Simulation summary

crystal	space group	system	method	theoretical band gap Eg [eV]
Mn2ZnAl	P4/mmm	-1.6% uniaxial strain along [001]	GGA-PBEsol	0.00